DFT results

Crystal  Symmetry  Method  Result
TcTlKCl₆  P-31c  r2SCAN+SOC  MAE per unit volume 0.063 MJ/m³; MAE 0.11 meV per magnetic atom
La3YRh8  R3m  r²SCAN  plasma frequency 3.45 eV; r.m.s. Fermi speed 4.38 ×10⁵ m/s; product of electrical resistivity ρ and carrier mean free path λ 18.6 ×10⁻¹⁶ Ω m²; lowest plasma frequency ω_p 3.25 eV; largest intraband plasma frequency 3.54 eV; ρ × λ (best axis) 17.7 ×10⁻¹⁶ Ω m²
Pd₂NdGe  Pnma  r²SCAN  Im ε_inter at ħω = 0.5 eV 48; Im ε_inter at ħω = 0.75 eV 35; Im ε_inter at ħω = 1 eV 31; Im ε_inter at ħω = 1.25 eV 27; Im ε_inter at ħω = 1.5 eV 26; Im ε_inter at ħω = 2 eV 22
Hf₄O  Fdd2  r²SCAN  computed fundamental gap including spin–orbit effects 0.00 eV
Ta2FeIr9  P4/mmm  r²SCAN  mean Bader charge on tantalum atoms 1.80 e; mean Bader charge on iron atoms 0.93 e; mean Bader charge on iridium atoms -0.50 e
GaKH₃BP₂O₁₀  C2/c  r²SCAN  shear modulus G 44.1 GPa; tensile modulus 109 GPa; Poisson ratio 0.23; crystallographic density D_x 3.10 g/cm3; bulk modulus 65.0 GPa; A_U 0.43
SrIr2SnSb  P4/nmm  r²SCAN  unscreened intraband plasma energy 3.55 eV; lowest unscreened intraband plasma energy over electric-field directions 2.30 eV; energy of the lowest plasmon mode 15.04 eV; localised surface plasmon Q factor (−ε_1/ε_2) for 633 nm light 0.12; solar absorptance of an opaque sample 43 %; visible light transmittance of a 10 nm film 35 %
Sc3NiIn  P63/mmc  r²SCAN  Sc 3d contribution to N(E_F) in states per eV per Sc atom 0.58; Ni 3d contribution to N(E_F) in states per eV per Ni atom 0.17; In 5s contribution to N(E_F) in states per eV per In atom 0.016; In 5p contribution to N(E_F) in states per eV per In atom 0.24
Sn₂MnS₃  Pnma  HSE  computed electronic band gap 1.0 eV
Fe₁₄CrV  Cmmm  r²SCAN  magnetic moment 1.9 μB/atom
KNpCl5  C2/c  r2SCAN+rVV10  m_h* along a 5.3 m₀; m_h* (∥ b) 12 m₀
PtCo  R-3m  r²SCAN  minimum Co–Co interatomic distance 2.43 Å; shortest Co–Pt bond length 2.63 Å